Computed values

We ran DFT (r2SCAN) on RhPdAgIn in F-43m and found that its plasma frequency is 5.27 eV, its r.m.s. Fermi speed is 9.61 ×10⁵ m/s and its product of resistivity and mean free path is 17.0 ×10⁻¹⁶ Ω m².

We ran DFT (r2SCAN) on Ba2PdNbO6 in Fm-3m and found that its plasma frequency is 2.67 eV, its r.m.s. Fermi speed is 5.48 ×10⁵ m/s and its product of resistivity and mean free path is 38.1 ×10⁻¹⁶ Ω m².